Calculations on Ba<sub>2</sub>In<sub>6</sub>Cd in P-3m1 with PBEsol+SOC yield a near-Fermi-level density of states (DOS, window half-width ≈ 0.2 eV) of 0.522 states/eV per atom.
With DFT-PBEsol, we obtain for Hf<sub>2</sub>P<sub>3</sub> in Cmcm a near-Fermi-level density of states (DOS, window half-width ≈ 0.2 eV) of 0.388 states/eV per atom.
With hybrid DFT (HSE06), we obtain for Si5C2Ge3 in R3m a near-Fermi-level density of states (DOS, window half-width ≈ 0.2 eV) of 0.060 states/eV per atom.
Calculations on HfFeCu<sub>4</sub> in F-43m with mBEEF yield a near-Fermi-level density of states (DOS, window half-width ≈ 0.2 eV) of 1.418 states/eV per atom, a spin polarisation near the Fermi level of -66.64 % and a maximum site-projected spin moment of 3.038 μ_B.
Calculations on Ti<sub>2</sub>Se<sub>3</sub> in R-3m ([11-20] axis strained by +2%, remaining dimensions unchanged) with BEEF-vdW yield a near-Fermi-level density of states (DOS, window half-width ≈ 0.2 eV) of 0.953 states/eV per atom, a strain energy per atom of 1.740 meV atom⁻¹ and a stress along the uniaxial loading direction (positive for tension) of 1.736 GPa.
With OFR2, we obtain for TiRuNi3Al3 in Amm2 a near-Fermi-level density of states (DOS, window half-width ≈ 0.2 eV) of 0.622 states/eV per atom.
With hybrid DFT (HSE06), we obtain for CaFeIrGe2 in I-4m2 a near-Fermi-level density of states (DOS, window half-width ≈ 0.2 eV) of 0.287 states/eV per atom, a spin polarisation near the Fermi level of 17.26 % and a maximum site-projected spin moment of 3.202 μ_B.
With PBEsol+SOC, we obtain for ThPb in I4<sub>1</sub>/amd a near-Fermi-level density of states (DOS, window half-width ≈ 0.2 eV) of 0.988 states/eV per atom, a mean magnitude of the group velocity on the Fermi surface of 3.360 10⁵ m/s and a total energy with respect to the P4/mmm structure of 66.82 meV atom⁻¹.
Calculations on La2Rh3Cd in R-3m with hybrid DFT (HSE06) yield a near-Fermi-level density of states (DOS, window half-width ≈ 0.2 eV) of 0.413 states/eV per atom, a G<sub>H</sub> of 34.09 GPa, a polycrystalline Young's modulus (Hill) of 91.96 GPa, a C11 of 143.9 GPa, a C12 of 46.00 GPa and a C13 of 91.85 GPa.
With DFT-PBEsol, we obtain for Ta<sub>2</sub>W<sub>3</sub> in R-3m (under uniaxial strain of -4.5% in the [0001] direction) a near-Fermi-level density of states (DOS, window half-width ≈ 0.2 eV) of 0.511 states/eV per atom, a strain energy per atom of 37.14 meV atom⁻¹ and a stress along the uniaxial loading direction (positive for tension) of -17.01 GPa.
Calculations on FeB<sub>2</sub> in P6/mmm with AM05 yield a near-Fermi-level density of states (DOS, window half-width ≈ 0.2 eV) of 0.665 states/eV per atom, a mean magnitude of the group velocity on the Fermi surface of 3.330 10⁵ m/s, a spin polarisation near the Fermi level of -44.69 % and a maximum site-projected spin moment of 0.580 μ_B.
With DFT-PBEsol, we obtain for PtNi2Ge4 in R-3m a near-Fermi-level density of states (DOS, window half-width ≈ 0.2 eV) of 0.340 states/eV per atom.
With optB88-vdW, we obtain for HfZrPtCo in F-43m a near-Fermi-level density of states (DOS, window half-width ≈ 0.2 eV) of 1.070 states/eV per atom, a mean magnitude of the group velocity on the Fermi surface of 3.992 10⁵ m/s, a spin polarisation near the Fermi level of -7.89 % and a maximum site-projected spin moment of 0.635 μ_B.
With SOGGA, we obtain for CoIn<sub>4</sub>Cu<sub>5</sub> in P3m1 a near-Fermi-level density of states (DOS, window half-width ≈ 0.2 eV) of 0.564 states/eV per atom and a maximum site-projected spin moment of 1.344 μ_B.
Calculations on CaMn2O3 in Cmmm (on the lattice of CaCu2O3) with r2SCAN+rVV10 yield a near-Fermi-level density of states (DOS, window half-width ≈ 0.2 eV) of 0.291 states/eV per atom, a spin polarisation near the Fermi level of -13.87 % and a maximum site-projected spin moment of 3.204 μ_B.
Calculations on Mo<sub>2</sub>Au in I4/mmm with hybrid DFT (HSE06) yield a near-Fermi-level density of states (DOS, window half-width ≈ 0.2 eV) of 0.502 states/eV per atom and a mean magnitude of the group velocity on the Fermi surface of 6.996 10⁵ m/s.
With DFT (r2SCAN), we obtain for La3AuN3 in P4/mmm (+2.25% uniaxial strain along [100], other dimensions held) a near-Fermi-level density of states (DOS, window half-width ≈ 0.2 eV) of 0.262 states/eV per atom, a strain energy per atom of 5.597 meV atom⁻¹ and a stress along the uniaxial loading direction (positive for tension) of 4.235 GPa.
Calculations on isoferroplatinum (FePt<sub>3</sub>) with mBEEF (remark: not the ground state) yield a near-Fermi-level density of states (DOS, window half-width ≈ 0.2 eV) of 0.835 states/eV per atom, a mean magnitude of the group velocity on the Fermi surface of 4.146 10⁵ m/s, a spin polarisation near the Fermi level of -21.18 % and a maximum site-projected spin moment of 3.494 μ_B. Experiment gives it an ordered moment of 3.3 μB (Cu3Au type, for Fe, atomically ordered, neutron diffraction).
With DFT-PBEsol, we obtain for ZrIrCo<sub>4</sub> in F-43m (under uniaxial strain of +1.5% in the [001] direction) a near-Fermi-level density of states (DOS, window half-width ≈ 0.2 eV) of 1.264 states/eV per atom, a spin polarisation near the Fermi level of -64.21 %, a maximum site-projected spin moment of 1.453 μ_B, a magneto-crystalline anisotropy energy per atom (positive values indicate an easy axis) of 0.104 meV atom⁻¹, a magnetocrystalline anisotropy energy density (positive for an easy axis) of 1.327 MJ/m³ and an orbital moment of the most magnetic element of 0.059 μ_B.
Calculations on Mn<sub>5</sub>Co in P-62m with MS-B86bl yield a near-Fermi-level density of states (DOS, window half-width ≈ 0.2 eV) of 1.202 states/eV per atom.
With DFT-PBEsol, we obtain for Zr<sub>2</sub>Ir<sub>3</sub>CuSi<sub>4</sub> in P-4m2 a near-Fermi-level density of states (DOS, window half-width ≈ 0.2 eV) of 0.429 states/eV per atom.
With DFT-PBEsol, we obtain for NiCuAl<sub>4</sub> in C2/m a near-Fermi-level density of states (DOS, window half-width ≈ 0.2 eV) of 0.411 states/eV per atom.
Calculations on MgYPd in P63/mmc with LDA (VWN) yield a near-Fermi-level density of states (DOS, window half-width ≈ 0.2 eV) of 0.740 states/eV per atom.
Calculations on TiAgGa in P63/mmc with DFT-PBEsol yield a near-Fermi-level density of states (DOS, window half-width ≈ 0.2 eV) of 0.894 states/eV per atom.
Calculations on CoAgBi<sub>6</sub> in R-3 (constrained to the CoAgSn<sub>6</sub> lattice) with HISS+SOC yield a near-Fermi-level density of states (DOS, window half-width ≈ 0.2 eV) of 0.470 states/eV per atom.
Calculations on MnB4 in Pnnm (+1.5% uniaxial strain along [001], other dimensions held) with DFT (r2SCAN) yield a near-Fermi-level density of states (DOS, window half-width ≈ 0.2 eV) of 0.103 states/eV per atom, a spin polarisation near the Fermi level of -11.82 % and a maximum site-projected spin moment of 0.754 μ_B.
With DFT (r2SCAN), we obtain for CsTiI3 in P63/mmc (+2% biaxial strain in the (10-10) plane) (remark: doubtful: the cells may be in different spin or electronic states, so their differences needn't come from the stated change) a near-Fermi-level density of states (DOS, window half-width ≈ 0.2 eV) of 0.570 states/eV per atom.
Calculations on Mg<sub>3</sub>La<sub>3</sub>Pt<sub>2</sub>Pd in P-62m (biaxial ε<sub>∥</sub> = +1%, (0001) plane) with PBEsol+SOC yield a near-Fermi-level density of states (DOS, window half-width ≈ 0.2 eV) of 0.752 states/eV per atom.
With DFT (LDA), we obtain for LaOs2Hg2C in P4/mmm (on the lattice of LaOs2Zn2C) a near-Fermi-level density of states (DOS, window half-width ≈ 0.2 eV) of 0.479 states/eV per atom.
Calculations on EuAuAg in C2/m with DFT (r2SCAN) yield a near-Fermi-level density of states (DOS, window half-width ≈ 0.2 eV) of 0.785 states/eV per atom, a spin polarisation near the Fermi level of 65.34 % and a maximum site-projected spin moment of 6.511 μ_B.
Calculations on TiNbBi in P4/nmm with SCAN+rVV10 yield a near-Fermi-level density of states (DOS, window half-width ≈ 0.2 eV) of 0.486 states/eV per atom.
With WC, we obtain for FeTlAl in I4mm a near-Fermi-level density of states (DOS, window half-width ≈ 0.2 eV) of 0.987 states/eV per atom, a mean magnitude of the group velocity on the Fermi surface of 1.908 10⁵ m/s, a spin polarisation near the Fermi level of -59.27 % and a maximum site-projected spin moment of 1.325 μ_B.